Calculated properties

Calculations on Rh2TeO6 (P42/mnm, no. 136) with r²SCAN yield an average volume per atom of 10.9 Å^3/atom.
With r²SCAN, we obtain for KLiSi2O5 (P21, no. 4) a density ρ of 2.57 g/cm³, an energy relative to competing phases of -15 meV atom⁻¹ and a cohesive energy (E_coh) of 5.69 eV per atom.